First-principles data

| crystal | symmetry | theory | remark | ΔE relative to the WZ phase [meV atom⁻¹] |
|---|---|---|---|---|
| hawleyite (CdS) | - | DFT (r2SCAN) | doubtful: it includes the strain energy of another functional's geometry | 2.45 |
| ZnO | P42/mnm | r2SCAN+rVV10 | doubtful: it includes the strain energy of another functional's geometry | 38.50 |